Calculated properties

Compound, Case, Theory, Remark, "300 °C reverse rate constant per site at unit coverages, log10(k/s⁻¹)"
reaction HCOOH* → HCO* + OH* on Ru(0001) precovered with 1.3 dmpd per nm², "1.59 nm² cell, dmpd: 2,4-dimethylpentadienyl", harmonic transition-state theory on rev-vdW-DF2, this method missed its lab check on clean surfaces' barriers; an adsorbed state may be short-lived, 5.5